rVV10 gives Ga5AlTe6 (Cm) a mean electron effective mass of 0.10 electron masses.

r2SCAN+D3(BJ)-ATM predicts that AlNaPo2 (I4/mcm) has a mean electron effective mass of 0.26 electron masses.